Simulation summary

Compound  Symmetry  Case  Theory  Result
1T-HfS2  P-3m1  interstitial P  hybrid DFT (HSE06)  d_NN(P–S) at q = -1 2.09 Å
zinc-blende cadmium sulfide  F-43m  Pᵢ center  DD-RSH-CAM  d_NN(P–S) at q = +3 2.09 Å; d_NN(P–S) at q = +2 2.05 Å; d_NN(P–S) at q = +1 2.17 Å; d_NN(P–S) at q = 0 2.05 Å
rhombohedral molybdenum disulfide  -  P_Mo center  hybrid DFT (HSE06)  d_NN(P–S) at q = 0 2.18 Å; magnitude of the P displacement from its lattice site for defect charge 0 0.64 Å; d_NN(P–S) at q = -1 2.19 Å; magnitude of the P displacement from its lattice site for defect charge -1 0.60 Å